{"compound": "orthorhombic Ag2PtZrO5", "space_group": "Cmcm", "method": "DFT-r2SCAN", "crystal density [g/cm³]": 7.90, "decomposition energy (negative if stable) [meV/atom]": 112, "E_coh per atom [eV per atom]": 4.88, "electronic density of states at the Fermi level N(E_F) [per eV per atom]": 0.07}
{"compound": "monoclinic Na2CoAlO4", "space_group": "P2/m", "method": "DFT-r2SCAN", "crystal density [g/cm³]": 4.36, "decomposition energy (negative if stable) [meV/atom]": 15, "E_coh per atom [eV per atom]": 4.91}
{"compound": "Ni4Mn3Fe2Si3O16", "space_group": "R3m", "method": "DFT-r2SCAN", "crystal density [g/cm³]": 5.09, "decomposition energy (negative if stable) [meV/atom]": 63, "E_coh per atom [eV per atom]": 5.46}
{"compound": "monoclinic CoGa2O5", "space_group": "C2/m", "method": "r2SCAN+U", "crystal density [g/cm³]": 5.43, "decomposition energy (negative if stable) [meV/atom]": 104}
{"compound": "monoclinic NiP2O6", "space_group": "C2/c", "method": "r2SCAN+U", "crystal density [g/cm³]": 3.46, "decomposition energy (negative if stable) [meV/atom]": -40}
{"compound": "tetragonal Cs5KAsI3", "space_group": "P4/nmm", "method": "r2SCAN+rVV10", "crystal density [g/cm³]": 4.40, "decomposition energy (negative if stable) [meV/atom]": 37, "E_coh per atom [eV per atom]": 2.46}
{"compound": "monoclinic FeNb5O14", "space_group": "C2/m", "method": "DFT-r2SCAN", "crystal density [g/cm³]": 4.54, "decomposition energy (negative if stable) [meV/atom]": 45, "E_coh per atom [eV per atom]": 6.53}
{"compound": "tetragonal Hf6Zr2C", "space_group": "I4/mmm", "method": "DFT-r2SCAN", "crystal density [g/cm³]": 11.22, "decomposition energy (negative if stable) [meV/atom]": 113, "E_coh per atom [eV per atom]": 6.51, "electronic density of states at the Fermi level N(E_F) [per eV per atom]": 1.13}
{"compound": "LuFe2CrO6", "space_group": "R3", "method": "DFT-r2SCAN", "crystal density [g/cm³]": 6.71, "decomposition energy (negative if stable) [meV/atom]": 61, "E_coh per atom [eV per atom]": 5.79}
{"compound": "trigonal CaIn3Ge4", "space_group": "P3", "method": "DFT-r2SCAN", "crystal density [g/cm³]": 5.60, "decomposition energy (negative if stable) [meV/atom]": 48, "E_coh per atom [eV per atom]": 3.28, "electronic density of states at the Fermi level N(E_F) [per eV per atom]": 0.20}
{"compound": "rhombohedral Ba3Sr4Gd3Lu3NiTe12", "space_group": "R3", "method": "DFT-r2SCAN", "crystal density [g/cm³]": 6.02, "E_coh per atom [eV per atom]": 4.37}
{"compound": "tetragonal WFeSi2", "space_group": "P4/nmm", "method": "DFT-r2SCAN", "crystal density [g/cm³]": 9.42, "decomposition energy (negative if stable) [meV/atom]": 183, "E_coh per atom [eV per atom]": 5.59, "electronic density of states at the Fermi level N(E_F) [per eV per atom]": 0.44}
{"compound": "rhombohedral Sc3Ge2", "space_group": "R3m", "method": "DFT-r2SCAN", "crystal density [g/cm³]": 4.66, "decomposition energy (negative if stable) [meV/atom]": 37, "E_coh per atom [eV per atom]": 4.85, "electronic density of states at the Fermi level N(E_F) [per eV per atom]": 0.53}
{"compound": "Cm2CoB3", "space_group": "P6/mmm", "method": "DFT-r2SCAN", "crystal density [g/cm³]": 11.78, "decomposition energy (negative if stable) [meV/atom]": 241, "E_coh per atom [eV per atom]": 5.36, "electronic density of states at the Fermi level N(E_F) [per eV per atom]": 0.68}
{"compound": "monoclinic Sr3LaWN5", "space_group": "P21/c", "method": "DFT-r2SCAN", "crystal density [g/cm³]": 5.91, "decomposition energy (negative if stable) [meV/atom]": 37, "E_coh per atom [eV per atom]": 5.34}
{"compound": "orthorhombic BaTiP2", "space_group": "Cmcm", "method": "DFT-r2SCAN", "crystal density [g/cm³]": 4.19, "decomposition energy (negative if stable) [meV/atom]": 87, "E_coh per atom [eV per atom]": 4.57, "electronic density of states at the Fermi level N(E_F) [per eV per atom]": 0.01}